amorphous-phase InGaZnO$_4$, O atom (bonded to 2 In and 1 Zn; 3.18 Å from the defect) at an O vacancy holding one H (charge -1; as H on metal; the missing O was bonded to 1 In, 1 Ga and 1 Zn; nearest metals In at 1.8 Å, Zn at 1.9 Å, Ga at 2.1 Å, In at 2.7 Å and In at 3.5 Å)
functional: r2SCAN
remark: such values missed their lab check; a learned potential made the glass; it may ionize in a larger cell; metals trap two of the electrons, and in HSE06 such forms are almost never as stable as charge +1
C_Q(¹⁷O): 3.99 MHz
quadrupolar asymmetry: 0.52

amorphous indium gallium zinc oxide with an atomic ratio of In:Ga:Zn = 4:2:3, O atom (bonded to 2 In and 1 Ga at 1.87 to 2.09 Å), melt-quench model no. 4, without defects
functional: HSE06 on r2SCAN geometries
remark: such values missed their lab check; a learned potential made the glass
C_Q(¹⁷O): 5.32 MHz